Calculated properties

A C atom (bonded to 2 C and N) of intact adsorbed aniline on Ru(0001) with one hcp-bound O atom per four top-layer Ru atoms (2×2 periodicity) (adsorbed at an areal density of 0.99/nm²) was studied in PBEsol ΔSCF on r2SCAN+rVV10 geometries (remark: not checked against measurements), where its core-level C 1s binding-energy shift (relative to C bonded to N and 2 C in gaseous aniline, after adding the adsorbate-free surface's work function) equals -0.68 eV.

Within r2SCAN ΔSCF on r2SCAN+rVV10 geometries, a C atom (in a molecule with no bond to the surface; bonded to 3 H and S) of intact adsorbed MeSO3H on amorphous SiO2 with 4.1 Si-CH3 per nm² (coverage 0.69 per nm²) (remark: not checked against measurements; one small patch, and a learned potential made the glass) is found to have a core-level C 1s binding-energy shift (relative to C bonded to 3 H and S in gaseous MeSO3H) of -1.95 eV, an initial-state part of the C 1s shift (relative to C bonded to 3 H and S in gaseous MeSO3H) of -0.85 eV and a final-state (screening) part of the C 1s shift (relative to C bonded to 3 H and S in gaseous MeSO3H) of -1.10 eV.

A C atom (bonded to 2 H and 2 C; one of 2 alike) of intact adsorbed (benzene)(1,3-cyclohexadiene)ruthenium on uncovered (110) face of molybdenum (adsorbed at an areal density of 0.89/nm²) was studied in RPBE ΔSCF on r2SCAN+rVV10 geometries (remark: not checked against measurements; partly dissociated, with a bond stretched by over 18%; the hole is probably overscreened in this small cell; a charge-transfer final state, so the main line may lie higher), where its core-level C 1s binding-energy shift (relative to C bonded to 2 H and 2 C in gaseous Ru(C6H6)(chd), after adding the adsorbate-free surface's work function) equals 0.22 eV.

A C atom (in C4H10AlO; bonded to H, O and 2 C) of the adsorbed product of the step N-H* + AlMe2(OiPr) → N-AlMe(OiPr)* + CH4 on β-Si3N4(0001) with 6.0 NH2 and 6.0 NH per nm² (coverage 0.67 per nm²) was studied in HSE06 ΔSCF on r2SCAN+rVV10 geometries (remark: not checked against measurements; the product may have lower forms), where its core-level C 1s binding-energy shift (relative to C bonded to H, O and 2 C in gaseous AlMe2(OiPr)) equals -1.69 eV.

A C atom (bonded to H and 3 F) of intact adsorbed CHF3 on clean α-Al$_2$O$_3$(0001) surface (adsorbed at an areal density of 0.73/nm²) was studied in r2SCAN ΔSCF on r2SCAN+rVV10 geometries (remark: not checked against measurements; less sure, as electrons probably drifted into a level that the hole pulls down), where its core-level C 1s binding-energy shift (relative to C bonded to H and 3 F in gaseous CHF3) equals -0.86 eV and its final-state (screening) part of the C 1s shift (relative to C bonded to H and 3 F in gaseous CHF3) equals -1.45 eV.

Within RPBE ΔSCF on r2SCAN+rVV10 geometries, a C atom (in C6H14NSi; bonded to 3 H and C; one of 4 alike) of reacted SiH3(NiPr2) (split into C6H14NSi (on Ir and O), 2 × H (on Ir) and OH (with O from the slab, with no bond to the surface)) on Ir(111) surface with a 1/4 ML (2×2) oxygen overlayer in fcc hollow sites (adsorbed at an areal density of 0.98/nm²) (remark: not checked against measurements; other products may be lower) is found to have a core-level C 1s binding-energy shift (relative to C bonded to 3 H and C in gaseous SiH3(NiPr2), after adding the adsorbate-free surface's work function) of -0.99 eV.

Within PBEsol ΔSCF on r2SCAN+rVV10 geometries, a C atom (bonded to 2 O and C, and to Si of the surface) of intact adsorbed acetic acid on clean (010) face of orthorhombic NiSi (Pnma, shortest axis b) (adsorbed at an areal density of 0.89/nm²) (remark: not checked against measurements; the thin slab distorts; the surface is metastable, as it has a lower form; at best metastable, as a reacted form is lower) is found to have a core-level C 1s binding-energy shift (relative to C bonded to 2 O and C in gaseous AcOH, after adding the adsorbate-free surface's work function) of -3.51 eV.

A C atom (in C2H5Zn; bonded to 2 H, C and Zn) of the adsorbed product of the step ZnEt2 → ZnEt* + Et* on uncovered (111) face of rhodium (adsorbed at an areal density of 1.01/nm²) was studied in r2SCAN ΔSCF on r2SCAN+rVV10 geometries (remark: not checked against measurements; the product may have lower forms), where its core-level C 1s binding-energy shift (relative to C bonded to 2 H, C and Zn in gaseous ZnEt2, after adding the adsorbate-free surface's work function) equals -1.42 eV, its initial-state part of the C 1s shift (relative to C bonded to 2 H, C and Zn in gaseous ZnEt2, after adding the adsorbate-free surface's work function) equals 0.85 eV and its final-state (screening) part of the C 1s shift (relative to C bonded to 2 H, C and Zn in gaseous ZnEt2, after adding the adsorbate-free surface's work function) equals -2.27 eV.

Within PBEsol ΔSCF on HSE06 geometries, a C atom (bonded to 1 H at 1.11 Å and 3 Si at 1.90 to 1.91 Å; bonded to the added H; 3.6 Å into the 4H-SiC from the interface at the Si face (0001) of 4H-SiC) at interstitial H (charge +1; 4.5 Å into the 4H-SiC from the interface at the Si face (0001) of 4H-SiC) in a stack of SiO$_2$ on the polar planes of SiC (4H polytype) (remark: atoms' shifts narrowly missed their lab check; one small model of the interface) is found to have a core-level C 1s binding-energy shift (relative to the mean line inside the 4H-SiC without the defect) of 1.14 eV, an initial-state part of the C 1s shift (relative to the mean line inside the 4H-SiC without the defect) of 1.21 eV and a final-state (screening) part of the C 1s shift (relative to the mean line inside the 4H-SiC without the defect) of -0.07 eV.

Within HSE06 ΔSCF on r2SCAN+rVV10 geometries, a C atom (in C3H9Si; bonded to 3 H and Si; one of 3 alike) of the adsorbed product of the step SiMe3(NMe2) → SiMe3* + NMe2* on clean m-HfO$_2$(-111) (adsorbed at an areal density of 0.76/nm²) (remark: not checked against measurements; the product may have lower forms) is found to have a core-level C 1s binding-energy shift (relative to C bonded to 3 H and Si in gaseous SiMe3(NMe2)) of -0.21 eV.

A C atom (in CHF2; bonded to H and 2 F, and to Si of the surface) of reacted CF2 (turned into CHF2 (with H from the slab, on Si)) on H/Si(110) (1 ML, one H on each top Si) (adsorbed at an areal density of 0.80/nm²) was studied in HSE06 ΔSCF on r2SCAN+rVV10 geometries (remark: not checked against measurements; other products may be lower), where its core-level C 1s binding-energy shift (relative to C bonded to 2 F in gaseous CF2) equals -5.55 eV.

Within PBEsol ΔSCF on r2SCAN+rVV10 geometries, a C atom (in C3H8AlO2; bonded to H, O and 2 C) of the adsorbed product of the step O-AlMe(OiPr)* + H2O → O-Al(OH)(OiPr)* + CH4 (earlier: AlMe2(OiPr) monomer binds at O-H and loses Me as CH4) on amorphous InGaZnO$_4$ with a surface OH density of 6.9 nm⁻² (adsorbed at an areal density of 0.86/nm²) (remark: not checked against measurements; one small patch, and a learned potential made the glass; the surface is metastable, as it has a lower form; the product may have lower forms) is found to have a core-level C 1s binding-energy shift (relative to C bonded to H, O and 2 C in gaseous AlMe2(OiPr)) of -0.54 eV.